- Cu₂SiTe₃ (space group Cc, monoclinic): DFT-r2SCAN calculated density 5.73 g/cc, decomposition energy ΔE_d (compound minus competing phases) 19 meV per atom, atomization energy per atom 3.32 eV per atom [experiment: Cu2SiTe3 (cubic or tetragonal): density 5.47 g/cm³ (300 K)]
- NbPtSi (space group Pnma): DFT-r2SCAN calculated density 11.52 g/cc, decomposition energy ΔE_d (compound minus competing phases) -108 meV per atom, atomization energy per atom 6.46 eV per atom, density of states at the Fermi level 0.49 per eV per atom
- CaBa₂H₆ (space group P-3, trigonal): DFT-r2SCAN calculated density 3.55 g/cc, decomposition energy ΔE_d (compound minus competing phases) 31 meV per atom, atomization energy per atom 2.86 eV per atom
- NiAs-type ScTe (space group P63/mmc): r2SCAN+rVV10 calculated density 5.66 g/cc, atomization energy per atom 4.72 eV per atom, density of states at the Fermi level 0.68 per eV per atom [experiment: density 5.65 g/cm³ (hexagonal, 298 K)]